Computed values

compound; space group; functional; result
Cd(OH)Cl; P63mc; r2SCAN+rVV10; "exfoliation energy 47.4 meV/Å²; exfoliation energy 138 meV/atom; exfoliation energy without relaxing the layer 69.8 meV/Å²; layer step in vacuum level 3.92 eV; layer thickness between outermost nuclei 3.53 Å"
F1 N1 Ni1; P-3m1, #164; r2SCAN+rVV10; "exfoliation energy 22.3 meV/Å²; exfoliation energy 29 meV/atom; layer ionisation energy 7.95 eV; layer electron affinity 7.45 eV"